First-principles data

The initial uptake of tetrakis(dimethylamido)molybdenum after the inhibitor aniline (100 Pa; a layer with a one-molecule gap in each cell wherever it stays) on clean Mo(110) vs. a-Si$_{3}$N$_{4}$ bearing 4.3 NH$_{2}$/nm² and 4.3 NH/nm² (precursor at 10 Pa) was studied in transition-state theory on r2SCAN+rVV10 (no better than guessing on published processes) (remark: this method missed its lab check on sticking probabilities; first steps on ideal surfaces, not a film's selectivity; one patch of a glass that a learned potential made; the reference surface relaxed to a lower form; the slab has a lower form; this approach missed its lab check on selectivity; uptake on Mo(110) may be too high), where its log10[uptake rate on Mo(110) / uptake rate on Si$_{3}$N$_{4}$] at 150 °C equals 5.2, its log10[uptake rate on Mo(110) / uptake rate on Si$_{3}$N$_{4}$] at 250 °C equals 4.0 and its log10[uptake rate on Mo(110) / uptake rate on Si$_{3}$N$_{4}$] at 350 °C equals 2.9.